Computed values

| Crystal | Symmetry | Method | Remark | Energy of mixing from Ba2SrS3 and Ba2SrTe3 in the P-3m1 structure [meV/atom] |
|---|---|---|---|---|
| monoclinic Ba<sub>4</sub>Sr<sub>2</sub>Te<sub>5</sub>S | Cm | PBEsol+D3(BJ) | doubtful: it includes the strain energy of another functional's geometry | 22.68 |